{"formula": "MgMn2Se4", "sg": "Fd-3m", "xc": "LDA (VWN)", "remark": "doubtful", "near-Fermi-level density of states (DOS, window half-width ≈ 0.4 eV) [states/eV per atom]": 0.832, "spin polarisation near the Fermi level [%]": -60.34}
{"formula": "Ge3Si5C4", "sg": "Pm", "xc": "PBE", "near-Fermi-level density of states (DOS, window half-width ≈ 0.4 eV) [states/eV per atom]": 0.179}
{"formula": "Zr3Ti4N7", "sg": "Immm", "xc": "PBE", "near-Fermi-level density of states (DOS, window half-width ≈ 0.4 eV) [states/eV per atom]": 0.399}
{"formula": "HfNbC2", "sg": "Fd-3m", "xc": "LDA", "near-Fermi-level density of states (DOS, window half-width ≈ 0.4 eV) [states/eV per atom]": 0.306}
{"formula": "μ-Nb7Co6", "case": "under biaxial strain of -1.5% in the (0001) plane", "xc": "PBE", "near-Fermi-level density of states (DOS, window half-width ≈ 0.4 eV) [states/eV per atom]": 1.118, "strain-induced change in total energy [meV atom⁻¹]": 8.225, "average of the two in-plane principal stresses (tension taken as positive) [GPa]": -5.961}
{"formula": "Mo3SnS8", "sg": "Imm2", "case": "under biaxial strain of +0.75% in the (010) plane", "xc": "PBE+D3(BJ)", "near-Fermi-level density of states (DOS, window half-width ≈ 0.4 eV) [states/eV per atom]": 0.218, "strain-induced change in total energy [meV atom⁻¹]": 1.416, "average of the two in-plane principal stresses (tension taken as positive) [GPa]": 1.594}
{"formula": "CrMoN2", "sg": "P3m1", "case": "uniaxial [1-100] strain of -2%", "xc": "LDA", "near-Fermi-level density of states (DOS, window half-width ≈ 0.4 eV) [states/eV per atom]": 0.543}
{"formula": "Zr8Mo4CN3", "sg": "P-3m1", "case": "at 4 GPa", "xc": "r²SCAN+SOC", "near-Fermi-level density of states (DOS, window half-width ≈ 0.4 eV) [states/eV per atom]": 0.876}
{"formula": "Re4S2Se3Te3", "sg": "P3m1", "xc": "r²SCAN+rVV10", "near-Fermi-level density of states (DOS, window half-width ≈ 0.4 eV) [states/eV per atom]": 0.773}
{"formula": "LiAlVP3", "sg": "Ama2", "xc": "SCAN", "near-Fermi-level density of states (DOS, window half-width ≈ 0.4 eV) [states/eV per atom]": 0.352}
{"formula": "zeta-Mn2N", "case": "uniaxial [001] strain of +2.4%, laterally clamped", "lab value": "unstrained Mn2N (orthorhombic, Pbcn): ordered moment = 1.6 μB (for Mn, 120 K)", "xc": "PBEsol", "near-Fermi-level density of states (DOS, window half-width ≈ 0.4 eV) [states/eV per atom]": 0.754, "spin polarisation near the Fermi level [%]": 3.18, "maximum site-projected spin moment [Bohr magnetons]": 2.152}
{"formula": "Fe3CoPt3Ni5", "sg": "Pmm2", "case": "(001) plane strained biaxially by +3%, remaining dimensions unchanged", "xc": "PBEsol", "near-Fermi-level density of states (DOS, window half-width ≈ 0.4 eV) [states/eV per atom]": 0.922, "spin polarisation near the Fermi level [%]": -54.49, "maximum site-projected spin moment [Bohr magnetons]": 3.013, "average of the two in-plane principal stresses (tension taken as positive) [GPa]": 12.89}